| crystal | symmetry | method | result |
|---|---|---|---|
| F₄Nb | I4/mmm | r2SCAN+rVV10 | atomic volume 13.1 Å3/atom |
| half-Heusler GeHfPt | - | hybrid DFT (HSE06) | calculated direct gap E_g^dir 2.02 eV |